Indium replacing hafnium (InHf) in o-hafnia (Pca21) (charge -2, spin 1/2, about C1 symmetry, nucleus: Hf with 7 O at 2.03 to 2.29 Å, 3.67 Å from the atom with the most spin) was studied in DFT-HSE06 (remark: this charge is never the stable one; the electron may be partly the host's own), where its local spin population from Voronoi analysis equals 0.014 electrons and its d-orbital spin population in the atom's PAW sphere equals 0.014 electrons.